First-principles data

[hybrid DFT (HSE06)] Sr2CuFeO3S (space group P4/nmm), (1 0 0) facet, 9.6 Å thick film (remark: doubtful: it includes the strain energy of another functional's geometry): E_surf = 0.87 J m-2
[vdW-DF3-opt2] intermetallic SrZn2Al5 (space group Immm), (1 0 0) facet, 10.4 Å thick film (remark: doubtful: it includes the strain energy of another functional's geometry): E_surf = 0.86 J m-2
[r²SCAN+D3(BJ)-ATM] ordered Ta0.375Nb0.625 (space group P4/mmm), (1 1 0) facet, 11.6 Å thick film (remark: doubtful: it includes the strain energy of another functional's geometry): E_surf = 2.60 J m-2
[vdW-DF-C09] intermetallic LaIrAl3 (space group I4mm), (1 0 0) facet, 6.4 Å thick film (remark: doubtful: it includes the strain energy of another functional's geometry): E_surf = 1.69 J m-2
[hybrid DFT (HSE06)] ordered Mg0.5Cd0.5S0.5Se0.5 (space group Pmn21), (1 1 0) facet, 10.8 Å thick film: E_surf = 0.39 J m-2
[r²SCAN+rVV10] intermetallic ScCr2Ga4 (space group I4/mmm), (1 0 1) facet, 11.8 Å thick film (remark: doubtful: it includes the strain energy of another functional's geometry): E_surf = 1.42 J m-2
[DFT (PBEsol)] Al2B3As3Sb2 (space group Imm2), (0 1 0) facet, 3.7 Å thick film (remark: doubtful: the cells may differ in a second way, such as a distortion that only some of them made, so their differences needn't come from the stated change): E_surf = 0.55 J m-2
[hybrid DFT (HSE06)] Al2AsSb (space group R-3m), (010) surface, 3.8 Å film (remark: doubtful: it includes the strain energy of another functional's geometry): E_surf = 0.38 J m-2
[DFT (PBEsol)] Ta2S3 (space group P21/m), (110) surface, 5.7 Å film: E_surf = 0.55 J m-2
[PET-OMAD-S (machine-learned potential)] intermetallic TaRh2 (space group Cmmm), (1 0 0) facet, 3.9 Å thick film: E_surf = 2.63 J m-2
[hybrid DFT (HSE06)] silver cadmium aluminum selenide (AgCd2AlSe4) (space group I-42m), (1 0 0) facet, 12.0 Å thick film: E_surf = 0.52 J m-2
[PET-OMat-S (machine-learned potential)] intermetallic YbHg (space group Pm-3m), (1 1 0) facet, 7.8 Å thick film: E_surf = 0.84 J m-2
[DFT (r2SCAN)] intermetallic Sc2RuZn4 (space group P4/nmm), (1 0 0) facet, 13.4 Å thick film: E_surf = 1.58 J m-2
[PET-OMat-S (machine-learned potential)] scandium indium sulfide (ScInS2) (space group P63/mmc), (11-20) facet, 9.2 Å thick film: E_surf = 0.51 J m-2
[DFT (PBEsol)] intermetallic RuSn2 (space group I4/mcm), (1 0 0) facet, 9.5 Å thick film: E_surf = 1.31 J m-2
[hybrid DFT (HSE06)] Sr3BeN2O (space group P4/mmm), (1 1 0) facet, 7.9 Å thick film: E_surf = 0.57 J m-2